DFT-PBEsol run on rock salt titanium nitride, at p = 12 GPa finished: density of states within about 0.2 eV of the Fermi level = 0.381 states/eV per atom, mean Fermi velocity = 7.661 10⁵ m/s, Drude plasma energy (mean over directions) = 8.169 eV, resistivity times mean free path, ρλ (mean over directions) = 5.817 10⁻¹⁶ Ω m²; vs lab value: TiN (Fm-3m) at ambient pressure: plasma energy = 7 eV
DFT-PBE run on Pb₄S₂SeTe, atomically thin sheet finished: mean electron mass = 0.22 m_e
DFT-r2SCAN run on BaPbO₂ [P4/mmm, no. 123] finished: hole mass (harmonic mean over directions) = 0.212 m_e, shear modulus (Hill average) = 42.28 GPa, Young's modulus (Hill average) = 109.2 GPa, elastic constant C11 = 137.7 GPa, elastic constant C12 = 70.75 GPa
PBE+D3(BJ) run on LiInPI [R3m, no. 160], fixed LiInPBr cell finished: mean electron mass = 0.38 m_e
PBE+D3(BJ) run on AlGa3P4 [P-43m] finished: calculated band gap = 1.65 eV
PW91 run on PtSeTe [P3m1, no. 156], [112̄0] axis strained uniaxially by +2.4% finished: calculated band gap = 0.00 eV
DFT-PBE run on CoNi₃O₄ [Cmmm, no. 65], [001] axis strained uniaxially by +1% finished: longest distance from Co to its first shell of neighbours = 2.153 Å, mean transverse strain = -0.364 %
DFT-PBE run on α-AlF3 [R-3c] (remark: without LO-TO splitting) finished: top optical phonon = 686 cm-1
DFT-PBE run on HfZrGe₂O₈ [I4̄, no. 82], -2.25% (001) biaxial strain, out-of-plane dimension fixed finished: energy relative to the unstrained cell = 20.58 meV/atom, mean in-plane stress, positive in tension = -14.01 GPa
SevenNet-0 (machine-learned potential) run on Ga₃AlAs₂Bi₂ [Cm, no. 8] finished: bulk modulus = 42 GPa
WC run on CoCu₂Sn [P4mm, no. 99] finished: density of states within about 0.2 eV of the Fermi level = 0.598 states/eV per atom, mean Fermi velocity = 3.992 10⁵ m/s, spin polarisation near the Fermi level = -13.11 %, largest spin moment on one atom = 0.759 μB
DFT-PBE run on ScMnNi4In2 [R-3m], -0.75% biaxial strain in the (0001) plane finished: density of states within about 0.2 eV of the Fermi level = 0.605 states/eV per atom, spin polarisation near the Fermi level = -21.78 %, largest spin moment on one atom = 3.583 μB, energy relative to the unstrained cell = 1.333 meV/atom, mean in-plane stress, positive in tension = -1.920 GPa